{"compound": "Si-O scission of Si(C₂H₅)(OH)₂-OSiH₃ by H2O aided by H₃PO₄ in water, modelling a low-k film or a silane-derived monolayer", "system": "microsolvated by 3 extra waters, 1 mol/L etchant, associative route", "method": "r²SCAN-D4/SMD//B3LYP-D4", "remark": "this method missed its lab check", "Gibbs energy of the product complex relative to the separated reactants (25 °C) [kJ/mol]": 29.6}
{"compound": "H₃O⁺-mediated acidic hydrolysis of the Si-H bond of SiH₂(SiH₃)-H in water (model of silicon)", "system": "3 additional explicit water molecules, 1 M etchant, direct pathway without adduct formation", "method": "r²SCAN-D4/SMD//B3LYP-D4", "remark": "this method missed its lab check; a structure keeps a stray imaginary mode; probably too high, as the hydronium must stay beside the bond", "Gibbs energy of the product complex relative to the separated reactants (25 °C) [kJ/mol]": -5.6}
{"compound": "the aqueous cleavage of the Sn-O bond of Sn(OH)3-OZn(OH)(H2O)2 (a cluster model of an oxide of In, Ga, Zn or Sn, such as IGZO or ITO) by HF with H3O⁺", "system": "3 further explicit waters, etchant at 1 mol/L, its parts already together, a path on which the metal first binds the new group", "method": "LC-ωPBE-D3(BJ)/SMD//B3LYP-D4", "remark": "this method missed its lab check; includes the metal's uptake of water; the metal may hold too few waters; forms with a further bridge, which can be much lower, were left out", "Gibbs energy of the product complex relative to the separated reactants (25 °C) [kJ/mol]": -169.1}
{"compound": "cleavage of the Ge–Si bond by aqueous OH⁻ in the Ge(SiH₃)(OH)₂-SiH₃ cluster model of SiGe", "system": "A-type (associative) path, +1 explicit H2O, 1 M etchant", "method": "r²SCAN-D4/SMD//B3LYP-D4", "remark": "this method missed its lab check; with so few waters the separated reactants lie too high, so the etchant seems too reactive", "Gibbs energy of the product complex relative to the separated reactants (25 °C) [kJ/mol]": -36.2}
{"compound": "cleavage of the Zr–O bond by aqueous F⁻ in the Zr(OH)₃-OZr(OH)₃ cluster model of ZrO₂", "system": "with 2 extra explicit water molecules and 1 M etchant, route where the new group first attaches to the metal", "method": "LC-ωPBE-D3(BJ)/SMD//B3LYP-D4", "remark": "this method missed its lab check; includes the metal's uptake of water; the metal may hold too few waters; forms with a further bridge, which can be much lower, were left out", "Gibbs energy of the product complex relative to the separated reactants (25 °C) [kJ/mol]": -40.8}
{"compound": "breaking of the Sn-O bond by HF(aq) in tin silicate modeled as the cluster SnF₃-OSi(OH)₃", "system": "with 3 extra explicit water molecules and 1 M etchant, route where the new group first attaches to the metal", "method": "ωB97M-V/SMD//B3LYP-D4", "remark": "this method missed its lab check; includes the metal's uptake of water; the metal may hold too few waters; forms with a further bridge, which can be much lower, were left out", "Gibbs energy of the product complex relative to the separated reactants (25 °C) [kJ/mol]": -125.1}
{"compound": "attack of water on SiF₃-OAl(OH)₂(H₂O) (a cluster representing aluminum silicate) that breaks the Si–O bond in aqueous solution", "system": "neat H₂O, associative path, 3 added explicit H₂O", "method": "PBE0-D3(BJ)/SMD//B3LYP-D4", "remark": "this method missed its lab check; includes the metal's uptake of water; the metal may hold too few waters; forms with a further bridge, which can be much lower, were left out", "Gibbs energy of the product complex relative to the separated reactants (25 °C) [kJ/mol]": 14.6}
{"compound": "splitting of the silicon model compound SiH₂(SiH₃)-SiH₃ at the Si-Si bond by the OH⁻ anion in water", "system": "microsolvated by 6 extra waters, 1 mol/L etchant, associative route", "method": "r²SCAN-D4/SMD//B3LYP-D4", "remark": "this method missed its lab check", "Gibbs energy of the product complex relative to the separated reactants (25 °C) [kJ/mol]": -63.4}